Relaxed structures from a DFT study of the ligand transfer F* + AlCl(CH3)2 → Cl* + AlF(CH3)2, which hands Cl to a top Sc atom (originally bonded to 5 F; already with 2 Cl in place of as many F) on ScF3(100) at its fivefold site

They can include metastable forms and reference structures, such as a clean host or a free molecule. Learned potentials proposed many of the starting structures, and made any amorphous part.

A slab (Cl2F88Sc30), relaxed in r2SCAN+rVV10 with the first 35 atoms held:
120
Lattice="12.7155 0 0 0 12.7155 0 0 0 27.5" pbc="T T F"
F 8.837 1.39 6.002
F 1.21 3.934 6.002
F 6.298 6.477 6
F 11.379 9.02 6.001
F 3.749 11.561 6.002
Sc 8.912 1.263 7.825
Sc 1.282 3.806 7.824
Sc 6.368 6.349 7.822
Sc 11.455 8.892 7.823
Sc 3.825 11.435 7.824
F 10.866 0.598 7.906
F 0.639 1.844 7.917
F 3.237 3.141 7.907
F 5.725 4.387 7.915
F 8.323 5.684 7.906
F 10.812 6.931 7.918
F 0.694 8.227 7.902
F 3.183 9.474 7.919
F 5.78 10.771 7.904
F 8.268 12.017 7.918
F 4.487 0.663 8.087
F 6.963 1.904 8.101
F 9.573 3.205 8.089
F 12.049 4.447 8.099
F 1.943 5.748 8.091
F 4.419 6.989 8.096
F 7.029 8.292 8.088
F 9.506 9.533 8.1
F 12.117 10.835 8.087
F 1.877 12.076 8.102
Sc 0.005 0.001 8.293
Sc 5.091 2.544 8.293
Sc 10.177 5.087 8.293
Sc 2.548 7.63 8.292
Sc 7.634 10.173 8.293
F 8.971 1.128 10.012
F 1.335 3.691 9.988
F 6.433 6.216 9.97
F 11.515 8.788 9.977
F 3.919 11.32 9.975
F 12.617 0.243 10.189
F 5.003 2.68 10.207
F 10.103 5.213 10.202
F 2.469 7.745 10.209
F 7.546 10.354 10.205
F 12.149 10.818 11.826
F 1.924 12.136 11.846
F 9.612 3.172 11.911
Sc 1.292 3.794 11.941
Sc 6.373 6.358 11.921
F 7.03 8.261 11.928
Sc 11.452 8.91 11.949
Sc 3.814 11.442 11.927
F 4.5 0.624 12.04
Sc 8.919 1.273 11.989
F 7.008 1.941 11.959
F 12.114 4.501 12.045
F 1.965 5.694 12.042
F 4.467 7.023 11.995
F 9.536 9.568 12.001
F 10.769 7.006 12.107
F 10.808 0.572 12.243
F 0.605 1.912 12.232
F 3.18 3.13 12.206
F 5.704 4.471 12.21
Sc 10.187 5.078 12.235
F 8.265 5.689 12.223
F 0.621 8.204 12.222
F 3.142 9.551 12.194
F 5.695 10.781 12.229
Sc 0.015 12.695 12.206
Sc 5.114 2.538 12.266
Sc 2.549 7.62 12.269
Sc 7.628 10.172 12.257
F 8.242 12.096 12.287
F 11.475 9.347 13.949
F 8.776 1.572 14.035
F 1.254 3.851 14.026
F 6.338 6.53 13.994
F 3.601 11.596 14.006
F 0.374 12.411 14.15
F 5.205 2.445 14.224
F 10.165 4.685 14.192
F 2.653 7.506 14.221
F 7.578 9.927 14.194
F 10.953 7.025 14.761
F 10.951 0.716 15.097
Sc 11.396 8.728 15.836
F 8.432 12.011 15.841
Sc 9.119 1.139 15.939
Sc 1.349 3.748 15.933
Sc 6.417 6.376 15.903
Sc 3.718 11.467 15.921
Sc 10.414 5.544 16.011
F 8.422 6.03 16.038
F 0.593 8.145 16.049
F 3.214 3.109 16.121
F 5.965 4.451 16.128
F 9.526 9.371 16.143
F 3.141 9.576 16.136
F 5.611 10.834 16.072
Sc 12.542 12.638 16.085
F 0.589 1.884 16.228
F 12.247 4.646 16.188
F 4.533 6.901 16.243
F 12.077 10.667 16.215
F 4.415 0.577 16.277
F 7.164 1.685 16.256
Sc 5.259 2.477 16.348
F 2.022 5.579 16.284
Sc 2.558 7.585 16.349
Sc 7.608 10.17 16.303
F 6.9 8.233 16.397
F 1.825 12.084 16.431
Cl 9.6 3.38 17.041
F 10.898 7.136 17.153
Cl 10.802 0.273 17.846
F 7.618 10.477 18.106
F 5.145 2.645 18.166
F 2.513 7.698 18.176

A slab (AlC2Cl3F88H6Sc30), relaxed in r2SCAN+rVV10 with the first 35 atoms held:
130
Lattice="12.7155 0 0 0 12.7155 0 0 0 27.5" pbc="T T F"
F 8.837 1.39 6.002
F 1.21 3.934 6.002
F 6.298 6.477 6
F 11.379 9.02 6.001
F 3.749 11.561 6.002
Sc 8.912 1.263 7.825
Sc 1.282 3.806 7.824
Sc 6.368 6.349 7.822
Sc 11.455 8.892 7.823
Sc 3.825 11.435 7.824
F 10.866 0.598 7.906
F 0.639 1.844 7.917
F 3.237 3.141 7.907
F 5.725 4.387 7.915
F 8.323 5.684 7.906
F 10.812 6.931 7.918
F 0.694 8.227 7.902
F 3.183 9.474 7.919
F 5.78 10.771 7.904
F 8.268 12.017 7.918
F 4.487 0.663 8.087
F 6.963 1.904 8.101
F 9.573 3.205 8.089
F 12.049 4.447 8.099
F 1.943 5.748 8.091
F 4.419 6.989 8.096
F 7.029 8.292 8.088
F 9.506 9.533 8.1
F 12.117 10.835 8.087
F 1.877 12.076 8.102
Sc 0.005 0.001 8.293
Sc 5.091 2.544 8.293
Sc 10.177 5.087 8.293
Sc 2.548 7.63 8.292
Sc 7.634 10.173 8.293
F 8.986 1.127 10.012
F 1.352 3.726 10.037
F 6.383 6.225 10.003
F 11.475 8.796 9.975
F 3.925 11.332 9.96
F 12.598 0.227 10.187
F 4.97 2.743 10.195
F 10.143 5.198 10.204
F 2.51 7.693 10.205
F 7.547 10.35 10.207
F 12.135 10.819 11.83
F 1.917 12.132 11.846
F 7.011 1.954 11.879
F 9.625 3.163 11.943
F 7.015 8.267 11.942
Sc 11.439 8.913 11.948
Sc 3.808 11.447 11.907
F 4.491 0.634 11.962
Sc 8.917 1.274 11.987
Sc 1.292 3.795 12.018
Sc 6.375 6.357 11.97
F 9.525 9.579 12.033
F 12.117 4.517 12.078
F 8.268 5.665 12.145
F 4.467 7.017 12.124
F 10.744 7.016 12.132
F 0.605 8.199 12.114
F 3.147 9.562 12.099
F 0.601 1.902 12.195
Sc 5.116 2.536 12.203
Sc 10.19 5.079 12.243
F 1.977 5.696 12.15
Sc 2.537 7.635 12.25
F 5.688 10.799 12.232
Sc 0.006 12.696 12.203
F 10.797 0.566 12.258
F 3.194 3.125 12.271
F 5.7 4.46 12.273
Sc 7.615 10.175 12.261
F 8.226 12.103 12.285
F 8.721 1.561 14.044
F 6.522 6.486 14.037
F 11.52 9.334 13.958
F 3.604 11.605 13.998
F 1.19 3.748 14.085
F 0.366 12.425 14.15
F 5.33 2.21 14.154
F 10.125 4.736 14.213
F 2.483 7.826 14.18
F 7.561 9.943 14.203
F 11.008 7.034 14.797
F 10.939 0.747 15.091
F 3.325 3.104 15.843
F 4.509 7.019 15.813
Sc 9.126 1.138 15.939
F 5.942 4.36 15.911
F 2.057 5.669 15.896
Sc 11.399 8.757 15.857
Sc 3.708 11.477 15.914
F 8.397 12.029 15.855
Sc 1.402 3.788 16.044
Sc 10.428 5.565 16.039
Sc 6.397 6.365 15.975
Sc 5.257 2.448 16.131
F 8.413 6.02 16.136
F 9.521 9.401 16.14
F 5.6 10.854 16.062
Sc 12.551 12.686 16.078
F 0.608 1.888 16.231
F 12.263 4.685 16.24
F 0.582 8.199 16.206
F 3.121 9.629 16.247
F 12.073 10.707 16.21
F 4.425 0.592 16.337
F 7.126 1.697 16.318
Sc 2.558 7.615 16.255
Sc 7.594 10.166 16.305
F 6.881 8.236 16.426
F 1.834 12.118 16.423
Cl 9.585 3.372 17.037
F 10.862 7.176 17.178
H 4.792 5.972 17.631
Cl 10.778 0.273 17.837
F 4.943 2.786 18.105
F 2.797 7.41 18.073
F 7.584 10.501 18.107
H 6.356 5.235 18.266
Cl 2.123 3.994 18.535
C 5.354 5.622 18.499
Al 4.32 4.071 19.181
H 5.44 6.46 19.19
C 4.346 3.514 21.032
H 3.889 2.532 21.172
H 5.364 3.463 21.428
H 3.794 4.217 21.661

A slab (AlC2Cl3F88H6Sc30), relaxed in r2SCAN+rVV10 with the first 35 atoms held:
130
Lattice="12.7155 0 0 0 12.7155 0 0 0 27.5" pbc="T T F"
F 8.837 1.39 6.002
F 1.21 3.934 6.002
F 6.298 6.477 6
F 11.379 9.02 6.001
F 3.749 11.561 6.002
Sc 8.912 1.263 7.825
Sc 1.282 3.806 7.824
Sc 6.368 6.349 7.822
Sc 11.455 8.892 7.823
Sc 3.825 11.435 7.824
F 10.866 0.598 7.906
F 0.639 1.844 7.917
F 3.237 3.141 7.907
F 5.725 4.387 7.915
F 8.323 5.684 7.906
F 10.812 6.931 7.918
F 0.694 8.227 7.902
F 3.183 9.474 7.919
F 5.78 10.771 7.904
F 8.268 12.017 7.918
F 4.487 0.663 8.087
F 6.963 1.904 8.101
F 9.573 3.205 8.089
F 12.049 4.447 8.099
F 1.943 5.748 8.091
F 4.419 6.989 8.096
F 7.029 8.292 8.088
F 9.506 9.533 8.1
F 12.117 10.835 8.087
F 1.877 12.076 8.102
Sc 0.005 0.001 8.293
Sc 5.091 2.544 8.293
Sc 10.177 5.087 8.293
Sc 2.548 7.63 8.292
Sc 7.634 10.173 8.293
F 8.978 1.128 10.01
F 1.347 3.702 10.03
F 6.437 6.226 9.97
F 11.505 8.777 9.973
F 3.917 11.35 9.985
F 12.618 0.263 10.181
F 4.951 2.692 10.198
F 10.095 5.209 10.202
F 2.468 7.73 10.209
F 7.554 10.347 10.207
F 12.129 10.82 11.772
F 6.997 1.935 11.876
F 9.594 3.179 11.923
Sc 6.374 6.366 11.919
Sc 11.452 8.913 11.945
Sc 3.809 11.442 11.944
F 1.921 12.134 11.87
Sc 8.911 1.282 11.984
Sc 1.288 3.792 12.01
F 12.105 4.499 12.049
F 4.47 7.021 11.994
F 7.024 8.268 11.955
F 9.531 9.567 12.017
F 4.491 0.633 12.077
F 1.966 5.698 12.091
F 10.767 7.01 12.103
F 10.796 0.585 12.233
F 0.609 1.897 12.243
Sc 5.115 2.544 12.212
F 5.711 4.47 12.182
Sc 10.188 5.083 12.237
F 8.264 5.701 12.222
F 0.622 8.213 12.218
F 3.147 9.553 12.158
F 5.698 10.794 12.215
Sc 0 12.692 12.186
F 3.194 3.134 12.266
Sc 2.549 7.622 12.271
Sc 7.627 10.182 12.262
F 8.24 12.104 12.291
F 11.485 9.359 13.943
F 8.699 1.592 14.038
F 6.333 6.489 14.002
F 3.637 11.544 14.039
F 1.214 3.828 14.07
F 0.283 12.309 14.11
F 5.399 2.455 14.179
F 10.148 4.695 14.195
F 2.701 7.598 14.219
F 7.554 9.964 14.205
F 10.961 7.03 14.754
F 10.878 0.682 15.051
F 3.317 3.126 15.845
Sc 11.398 8.737 15.831
Sc 9.108 1.161 15.934
Sc 6.433 6.391 15.91
F 8.374 12.053 15.869
F 0.565 1.821 16.032
Sc 1.373 3.723 16.04
Sc 10.443 5.549 16.008
F 0.598 8.163 16.043
Sc 3.71 11.47 15.967
Sc 12.503 12.637 16.029
F 2.048 5.601 16.144
F 8.428 6.041 16.051
F 9.518 9.385 16.119
F 5.613 10.87 16.145
F 4.441 0.636 16.171
Sc 5.251 2.505 16.171
F 5.976 4.44 16.196
F 12.246 4.647 16.196
F 3.162 9.585 16.202
F 12.043 10.663 16.241
F 7.113 1.726 16.333
F 4.553 6.892 16.261
Sc 2.56 7.575 16.342
Sc 7.61 10.186 16.315
F 1.785 12.066 16.314
F 6.896 8.249 16.385
Cl 9.562 3.396 17.031
F 10.895 7.154 17.148
Cl 10.781 0.313 17.817
F 4.797 2.687 18.127
F 7.653 10.463 18.125
H 2.669 0.118 18.2
F 2.512 7.625 18.172
Cl 1.734 3.355 18.547
H 4.304 12.542 18.867
C 3.328 0.295 19.052
Al 3.568 2.218 19.348
H 2.887 12.497 19.909
H 4.199 4.14 20.901
C 4.023 3.068 21.025
H 4.926 2.637 21.465
H 3.225 2.961 21.765

A slab (AlC2Cl3F88H6Sc30), relaxed in r2SCAN+rVV10 with the first 35 atoms held:
130
Lattice="12.7155 0 0 0 12.7155 0 0 0 27.5" pbc="T T F"
F 8.837 1.39 6.002
F 1.21 3.934 6.002
F 6.298 6.477 6
F 11.379 9.02 6.001
F 3.749 11.561 6.002
Sc 8.912 1.263 7.825
Sc 1.282 3.806 7.824
Sc 6.368 6.349 7.822
Sc 11.455 8.892 7.823
Sc 3.825 11.435 7.824
F 10.866 0.598 7.906
F 0.639 1.844 7.917
F 3.237 3.141 7.907
F 5.725 4.387 7.915
F 8.323 5.684 7.906
F 10.812 6.931 7.918
F 0.694 8.227 7.902
F 3.183 9.474 7.919
F 5.78 10.771 7.904
F 8.268 12.017 7.918
F 4.487 0.663 8.087
F 6.963 1.904 8.101
F 9.573 3.205 8.089
F 12.049 4.447 8.099
F 1.943 5.748 8.091
F 4.419 6.989 8.096
F 7.029 8.292 8.088
F 9.506 9.533 8.1
F 12.117 10.835 8.087
F 1.877 12.076 8.102
Sc 0.005 0.001 8.293
Sc 5.091 2.544 8.293
Sc 10.177 5.087 8.293
Sc 2.548 7.63 8.292
Sc 7.634 10.173 8.293
F 8.98 1.131 10.007
F 1.339 3.724 9.98
F 6.43 6.212 9.973
F 11.504 8.775 9.998
F 3.914 11.323 9.969
F 12.572 0.173 10.192
F 5.005 2.682 10.204
F 10.137 5.252 10.21
F 2.477 7.739 10.209
F 7.539 10.361 10.198
F 1.908 12.116 11.827
F 7.003 1.925 11.948
F 9.605 3.168 11.928
Sc 1.297 3.806 11.934
Sc 6.37 6.352 11.928
F 7.021 8.255 11.915
Sc 3.808 11.446 11.921
F 4.48 0.631 12.027
Sc 8.913 1.263 11.982
F 4.466 7.012 11.997
Sc 11.445 8.895 11.977
F 9.528 9.555 11.985
F 12.13 10.811 11.985
F 0.605 1.925 12.133
F 12.109 4.491 12.062
F 1.951 5.707 12.065
F 3.184 3.146 12.188
F 5.714 4.462 12.206
Sc 10.183 5.066 12.244
F 8.268 5.684 12.203
F 0.63 8.22 12.206
F 3.154 9.554 12.187
Sc 7.62 10.165 12.242
F 5.692 10.796 12.209
Sc 0.016 12.713 12.211
F 10.806 0.58 12.261
Sc 5.112 2.536 12.262
F 10.787 6.987 12.272
Sc 2.555 7.629 12.273
F 8.253 12.086 12.278
F 8.766 1.563 14.019
F 1.27 3.804 14.02
F 6.345 6.496 14.006
F 11.401 9.13 13.988
F 3.577 11.611 13.994
F 5.186 2.437 14.217
F 10.163 4.782 14.229
F 2.686 7.53 14.222
F 7.532 9.917 14.166
F 0.441 12.654 14.153
F 10.998 0.945 15.129
F 10.927 7.047 15.661
F 8.447 11.97 15.738
Sc 9.097 1.086 15.914
Sc 1.38 3.8 15.932
Sc 6.392 6.364 15.926
Sc 3.706 11.503 15.913
F 0.643 8.301 15.983
Sc 11.45 8.973 15.976
F 5.605 10.892 16.035
F 12.123 10.869 15.974
Sc 12.584 0.096 16.089
F 3.251 3.193 16.137
F 5.951 4.434 16.11
F 8.365 5.912 16.12
F 9.497 9.434 16.089
F 7.123 1.601 16.192
F 12.183 4.446 16.164
Sc 10.307 5.248 16.192
F 3.174 9.611 16.167
F 4.369 0.614 16.282
Sc 5.265 2.477 16.347
F 1.915 5.661 16.262
F 4.505 6.883 16.267
F 6.868 8.249 16.301
Sc 7.58 10.174 16.265
F 0.682 1.955 16.37
Sc 2.547 7.643 16.352
F 1.828 12.132 16.437
Cl 9.409 3.192 17.212
Cl 10.778 0.16 17.807
F 10.664 5.877 18.068
F 7.59 10.511 18.066
F 5.208 2.632 18.169
F 2.477 7.701 18.179
H 8.118 7.778 18.279
Cl 11.436 8.82 18.496
H 7.871 6.308 19.244
C 8.371 7.286 19.219
Al 10.295 7.035 19.391
H 7.93 7.892 20.013
H 12.341 6.392 20.775
C 11.274 6.514 20.976
H 10.905 5.569 21.386
H 11.182 7.26 21.769

A slab (Cl3F87Sc30), relaxed in r2SCAN+rVV10 with the first 35 atoms held:
120
Lattice="12.7155 0 0 0 12.7155 0 0 0 27.5" pbc="T T F"
F 8.837 1.39 6.002
F 1.21 3.934 6.002
F 6.298 6.477 6
F 11.379 9.02 6.001
F 3.749 11.561 6.002
Sc 8.912 1.263 7.825
Sc 1.282 3.806 7.824
Sc 6.368 6.349 7.822
Sc 11.455 8.892 7.823
Sc 3.825 11.435 7.824
F 10.866 0.598 7.906
F 0.639 1.844 7.917
F 3.237 3.141 7.907
F 5.725 4.387 7.915
F 8.323 5.684 7.906
F 10.812 6.931 7.918
F 0.694 8.227 7.902
F 3.183 9.474 7.919
F 5.78 10.771 7.904
F 8.268 12.017 7.918
F 4.487 0.663 8.087
F 6.963 1.904 8.101
F 9.573 3.205 8.089
F 12.049 4.447 8.099
F 1.943 5.748 8.091
F 4.419 6.989 8.096
F 7.029 8.292 8.088
F 9.506 9.533 8.1
F 12.117 10.835 8.087
F 1.877 12.076 8.102
Sc 0.005 0.001 8.293
Sc 5.091 2.544 8.293
Sc 10.177 5.087 8.293
Sc 2.548 7.63 8.292
Sc 7.634 10.173 8.293
F 8.973 1.131 10.031
F 1.371 3.672 9.978
F 6.436 6.211 9.972
F 11.52 8.792 9.974
F 3.934 11.319 9.969
F 12.613 0.25 10.19
F 4.987 2.676 10.214
F 10.035 5.221 10.194
F 2.468 7.749 10.208
F 7.551 10.362 10.203
F 12.158 10.821 11.819
F 1.932 12.137 11.805
F 9.604 3.167 11.943
Sc 1.285 3.798 11.927
F 12.097 4.494 11.903
Sc 6.376 6.357 11.922
F 7.034 8.258 11.912
Sc 11.458 8.913 11.945
Sc 3.817 11.441 11.919
Sc 8.92 1.269 12.01
F 7.01 1.936 11.97
F 1.971 5.694 12.022
F 4.472 7.025 11.991
F 9.539 9.564 11.999
F 4.492 0.629 12.053
F 10.784 7.005 12.092
F 0.618 1.911 12.24
F 5.7 4.472 12.209
Sc 10.191 5.08 12.217
F 8.266 5.693 12.245
F 0.625 8.204 12.227
F 3.145 9.551 12.186
Sc 7.63 10.168 12.25
F 5.699 10.784 12.22
Sc 0.028 12.694 12.206
F 10.817 0.57 12.255
Sc 5.113 2.539 12.276
F 3.17 3.142 12.283
Sc 2.553 7.619 12.266
F 8.247 12.091 12.299
F 11.487 9.369 13.939
F 1.014 3.963 13.976
F 6.329 6.538 14
F 3.602 11.577 13.993
F 8.798 1.533 14.086
F 0.492 12.379 14.134
F 5.313 2.438 14.231
F 10.209 4.713 14.174
F 2.663 7.49 14.218
F 7.557 9.897 14.182
F 10.893 7.069 14.743
F 11.098 0.707 15.043
F 3.112 3.166 15.626
F 8.673 11.907 15.711
Sc 11.407 8.741 15.823
Sc 9.316 1.046 15.942
Sc 1.263 3.801 15.866
Sc 6.401 6.399 15.91
Sc 3.755 11.467 15.906
Sc 10.389 5.583 15.998
F 0.598 8.135 16.01
F 5.9 4.477 16.136
F 8.392 6.012 16.073
F 9.532 9.335 16.141
F 3.184 9.571 16.113
F 5.659 10.914 16.061
Sc 12.657 12.616 16.068
F 4.22 0.655 16.206
F 0.632 1.901 16.214
F 12.238 4.757 16.205
F 12.11 10.667 16.192
Sc 4.976 2.594 16.313
F 2.042 5.573 16.301
F 4.529 6.928 16.27
Sc 2.555 7.59 16.348
Sc 7.651 10.193 16.275
F 6.902 8.26 16.389
F 1.86 12.029 16.479
Cl 9.726 3.352 16.949
Cl 7.068 1.37 17.005
F 10.909 7.157 17.144
Cl 10.93 0.255 17.836
F 4.351 2.957 18.001
F 7.677 10.544 18.069
F 2.472 7.747 18.17

A slab (Cl2F88Sc30), relaxed in r2SCAN+rVV10 with the first 35 atoms held:
120
Lattice="12.7155 0 0 0 12.7155 0 0 0 30" pbc="T T F"
F 8.837 1.39 6.002
F 1.21 3.934 6.002
F 6.298 6.477 6
F 11.379 9.02 6.001
F 3.749 11.561 6.002
Sc 8.912 1.263 7.825
Sc 1.282 3.806 7.824
Sc 6.368 6.349 7.822
Sc 11.455 8.892 7.823
Sc 3.825 11.435 7.824
F 10.866 0.598 7.906
F 0.639 1.844 7.917
F 3.237 3.141 7.907
F 5.725 4.387 7.915
F 8.323 5.684 7.906
F 10.812 6.931 7.918
F 0.694 8.227 7.902
F 3.183 9.474 7.919
F 5.78 10.771 7.904
F 8.268 12.017 7.918
F 4.487 0.663 8.087
F 6.963 1.904 8.101
F 9.573 3.205 8.089
F 12.049 4.447 8.099
F 1.943 5.748 8.091
F 4.419 6.989 8.096
F 7.029 8.292 8.088
F 9.506 9.533 8.1
F 12.117 10.835 8.087
F 1.877 12.076 8.102
Sc 0.005 0.001 8.293
Sc 5.091 2.544 8.293
Sc 10.177 5.087 8.293
Sc 2.548 7.63 8.292
Sc 7.634 10.173 8.293
F 8.971 1.128 10.012
F 1.334 3.691 9.987
F 6.433 6.216 9.97
F 11.515 8.788 9.977
F 3.919 11.32 9.975
F 12.617 0.243 10.189
F 5.003 2.68 10.207
F 10.103 5.213 10.202
F 2.468 7.745 10.209
F 7.546 10.355 10.205
F 12.149 10.818 11.826
F 1.924 12.136 11.846
F 9.612 3.172 11.911
Sc 1.292 3.794 11.941
Sc 6.372 6.358 11.921
F 7.03 8.261 11.928
Sc 11.452 8.91 11.949
Sc 3.814 11.442 11.927
F 4.5 0.624 12.04
Sc 8.919 1.273 11.989
F 7.008 1.94 11.959
F 12.114 4.501 12.045
F 1.964 5.694 12.042
F 4.467 7.023 11.995
F 9.536 9.567 12.001
F 10.769 7.006 12.107
F 10.808 0.573 12.243
F 0.605 1.912 12.232
F 3.179 3.13 12.206
F 5.704 4.471 12.21
Sc 10.187 5.078 12.235
F 8.265 5.69 12.223
F 0.62 8.204 12.222
F 3.142 9.551 12.194
F 5.695 10.781 12.229
Sc 0.014 12.695 12.206
Sc 5.114 2.537 12.266
Sc 2.548 7.62 12.269
Sc 7.627 10.172 12.257
F 8.242 12.096 12.287
F 11.474 9.347 13.949
F 8.776 1.572 14.034
F 1.253 3.851 14.026
F 6.338 6.53 13.994
F 3.6 11.595 14.006
F 0.374 12.411 14.15
F 5.204 2.445 14.224
F 10.164 4.685 14.192
F 2.652 7.505 14.221
F 7.577 9.927 14.194
F 10.952 7.025 14.76
F 10.951 0.716 15.097
Sc 11.396 8.728 15.836
F 8.432 12.011 15.841
Sc 9.119 1.139 15.939
Sc 1.349 3.748 15.933
Sc 6.417 6.376 15.903
Sc 3.717 11.467 15.921
Sc 10.414 5.544 16.011
F 8.422 6.03 16.038
F 0.592 8.145 16.049
F 3.214 3.109 16.121
F 5.964 4.451 16.127
F 9.526 9.371 16.143
F 3.141 9.576 16.136
F 5.611 10.834 16.072
Sc 12.542 12.638 16.085
F 0.589 1.884 16.228
F 12.247 4.646 16.188
F 4.533 6.901 16.243
F 12.077 10.667 16.215
F 4.414 0.576 16.277
F 7.164 1.685 16.256
Sc 5.258 2.477 16.348
F 2.021 5.579 16.284
Sc 2.558 7.584 16.349
Sc 7.608 10.17 16.302
F 6.899 8.233 16.397
F 1.825 12.084 16.431
Cl 9.6 3.38 17.041
F 10.898 7.136 17.152
Cl 10.802 0.273 17.846
F 7.618 10.477 18.106
F 5.145 2.645 18.166
F 2.513 7.697 18.176

A slab (AlC2Cl3F88H6Sc30), relaxed in r2SCAN+rVV10 with the first 35 atoms held:
130
Lattice="12.7155 0 0 0 12.7155 0 0 0 30" pbc="T T F"
F 8.837 1.39 6.002
F 1.21 3.934 6.002
F 6.298 6.477 6
F 11.379 9.02 6.001
F 3.749 11.561 6.002
Sc 8.912 1.263 7.825
Sc 1.282 3.806 7.824
Sc 6.368 6.349 7.822
Sc 11.455 8.892 7.823
Sc 3.825 11.435 7.824
F 10.866 0.598 7.906
F 0.639 1.844 7.917
F 3.237 3.141 7.907
F 5.725 4.387 7.915
F 8.323 5.684 7.906
F 10.812 6.931 7.918
F 0.694 8.227 7.902
F 3.183 9.474 7.919
F 5.78 10.771 7.904
F 8.268 12.017 7.918
F 4.487 0.663 8.087
F 6.963 1.904 8.101
F 9.573 3.205 8.089
F 12.049 4.447 8.099
F 1.943 5.748 8.091
F 4.419 6.989 8.096
F 7.029 8.292 8.088
F 9.506 9.533 8.1
F 12.117 10.835 8.087
F 1.877 12.076 8.102
Sc 0.005 0.001 8.293
Sc 5.091 2.544 8.293
Sc 10.177 5.087 8.293
Sc 2.548 7.63 8.292
Sc 7.634 10.173 8.293
F 8.986 1.127 10.012
F 1.352 3.725 10.037
F 6.383 6.225 10.003
F 11.475 8.795 9.975
F 3.924 11.33 9.96
F 12.599 0.228 10.188
F 4.969 2.745 10.195
F 10.143 5.198 10.204
F 2.51 7.694 10.205
F 7.547 10.349 10.207
F 12.135 10.819 11.83
F 1.917 12.132 11.847
F 7.011 1.955 11.879
F 9.626 3.162 11.943
F 7.016 8.266 11.942
Sc 11.44 8.912 11.948
Sc 3.808 11.447 11.907
F 4.492 0.634 11.96
Sc 8.917 1.273 11.987
Sc 1.292 3.794 12.018
Sc 6.375 6.357 11.97
F 9.526 9.579 12.034
F 12.117 4.516 12.08
F 1.977 5.695 12.148
F 8.269 5.665 12.144
F 4.467 7.017 12.124
F 10.744 7.015 12.133
F 0.605 8.198 12.113
F 3.147 9.562 12.102
F 0.6 1.901 12.197
Sc 5.116 2.536 12.201
Sc 10.19 5.078 12.243
Sc 2.537 7.634 12.249
F 5.688 10.798 12.231
Sc 0.006 12.696 12.203
F 10.797 0.565 12.258
F 3.194 3.124 12.271
F 5.699 4.46 12.273
Sc 7.615 10.175 12.262
F 8.226 12.103 12.285
F 8.721 1.561 14.044
F 6.522 6.486 14.037
F 11.521 9.333 13.958
F 3.606 11.606 13.998
F 1.192 3.75 14.086
F 0.366 12.424 14.15
F 5.331 2.21 14.153
F 10.125 4.735 14.213
F 2.481 7.82 14.18
F 7.559 9.944 14.203
F 11.008 7.033 14.797
F 10.94 0.748 15.091
F 3.326 3.105 15.843
F 4.51 7.02 15.814
Sc 9.126 1.138 15.939
F 5.943 4.36 15.91
F 2.059 5.667 15.902
Sc 11.399 8.756 15.857
Sc 3.708 11.477 15.914
F 8.397 12.029 15.856
Sc 1.403 3.787 16.045
Sc 10.427 5.564 16.039
Sc 6.396 6.365 15.975
Sc 5.258 2.448 16.129
F 8.412 6.019 16.138
F 9.521 9.401 16.139
F 5.6 10.854 16.067
Sc 12.551 12.685 16.078
F 0.609 1.887 16.231
F 12.263 4.684 16.24
F 0.581 8.198 16.207
F 3.12 9.629 16.243
F 12.073 10.706 16.21
F 4.425 0.592 16.336
F 7.127 1.697 16.317
Sc 2.558 7.615 16.255
Sc 7.594 10.165 16.305
F 6.882 8.235 16.427
F 1.835 12.117 16.424
Cl 9.586 3.371 17.038
F 10.862 7.175 17.178
H 4.786 5.958 17.628
Cl 10.78 0.274 17.838
F 4.947 2.786 18.104
F 2.797 7.42 18.075
F 7.586 10.499 18.108
H 6.355 5.241 18.273
Cl 2.125 3.988 18.54
C 5.348 5.621 18.501
Al 4.322 4.064 19.185
H 5.424 6.464 19.186
C 4.36 3.488 21.029
H 3.911 2.499 21.155
H 5.38 3.436 21.418
H 3.806 4.175 21.674
